* gaseous CaMe, name: methylcalcium: ωB97M-V//ωB97X-D3(BJ) Ca 4s contribution to the hole orbital after ionisation without geometry relaxation 81 %, C 2p contribution to the hole orbital after ionisation without geometry relaxation 6 %, fraction of the vertically ionized orbital outside the occupied free-atom shells 10 %, RMS radius of the orbital vacated by vertical ionization 2.4 Å
* gaseous Ca(allyl), name: (allyl)calcium: ωB97M-V//ωB97X-D3(BJ) Ca 4s contribution to the hole orbital after ionisation without geometry relaxation 88 %, fraction of the vertically ionized orbital outside the occupied free-atom shells 7 %, RMS radius of the orbital vacated by vertical ionization 2.3 Å
* gaseous CaH, name: calcium monohydride: ωB97M-V//ωB97X-D3(BJ) Ca 4s contribution to the hole orbital after ionisation without geometry relaxation 71 %, H 1s contribution to the hole orbital after ionisation without geometry relaxation 15 %, fraction of the vertically ionized orbital outside the occupied free-atom shells 14 %, RMS radius of the orbital vacated by vertical ionization 2.3 Å